Calculated properties

| formula | symmetry | system | theory | remark | result |
|---|---|---|---|---|---|
| tetragonal InCuHgSiS$_{4}$ | I$\bar{4}$, No. 82 | on the lattice of AgCuHgSiS4 | HSE06 | doubtful | calculated smallest direct gap 0.994 eV |
| Heusler TiRu$_{2}$Al | - | - | PBEsol | - | volume 13.7 Å³/atom |
| orthorhombic AgCNSe | Pnnm, No. 58 | - | HSE06 | - | calculated band gap 3.01 eV |
| monoclinic In$_{2}$BNP$_{2}$ | Cm, No. 8 | -1.5% uniaxial strain along [001] | r2SCAN | - | lowest optical phonon at the zone centre (negative if imaginary) 78.99 cm⁻¹ |
| Cs6Te2SeS | P3 | - | r2SCAN+SOC | - | volume 47.8 Å³/atom |
| hexagonal Pd$_{2}$Si$_{3}$ | P6$_{3}$/mmc, No. 194 | - | r2SCAN | - | volume 15.7 Å³/atom |
| trigonal Be$_{3}$HgS$_{3}$Se | P3m1, No. 156 | - | r2SCAN+SOC | - | calculated smallest direct gap 1.532 eV |
| orthorhombic Mg$_{3}$SSe$_{2}$ | Immm, No. 71 | +2% biaxial strain in the (001) plane, other dimensions held | PBEsol | - | energy relative to the unstrained cell 7.657 meV/atom; mean in-plane stress, positive in tension 3.102 GPa |